{"formula": "gallium dangling bond back-bonded to three As atoms with an Cl atom added, near the interface of HfO2 on GaAs(110)", "case": "d = 0.9 Å from interface 2 into GaAs, lower GaAs(110)/HfO2 interface", "xc": "HSE06 hybrid DFT", "remark": "one site in one model; shallow levels aren't counted; a lower structure may be missing; the passivant also bonds to other atoms", "equilibrium defect charge state across the full band gap of GaAs [e]": 0.00}
{"formula": "As dangling bond (backed by two Ga and one Al) with added NH2 near the interface of Al2O3 on As-terminated GaAs(001)", "case": "1.0 Å inside GaAs from interface 2, where its bottom As-terminated (001) surface meets Al2O3", "xc": "HSE06 hybrid DFT", "remark": "one site in one model; shallow levels aren't counted; a lower structure may be missing; the passivant also bonds to other atoms", "equilibrium defect charge state across the full band gap of GaAs [e]": 0.00}